HSE06 run on Hf-In compound Hf5In3 (P6_3/mcm), neutral point defect Hf_i, supercell of 32 atoms, under indium-rich conditions (remark: doubtful: it includes the strain energy of another functional's geometry) finished: defect formation enthalpy ΔHf = 3.18 eV
PBEsol run on Mg-Cu-Ga compound MgCu5Ga2 (P4/mmm), neutral point defect V_Cu (14-fold site), relative to the pure elements, supercell of 32 atoms finished: defect formation enthalpy ΔHf = 0.37 eV
AM05 run on In6Ga2TeSe7, neutral Ga-on-Se antisite (site 4 of 7) in a sheet, 32-atom cell, from the pure elements (remark: doubtful: it includes the strain energy of another functional's geometry) finished: defect formation enthalpy ΔHf = 3.07 eV
r2SCAN run on magnesium lead tin sulfide Mg2PbSnS4 (P2/m), neutral point defect Sn_i, relative to the pure elements, supercell of 32 atoms finished: defect formation enthalpy ΔHf = 3.08 eV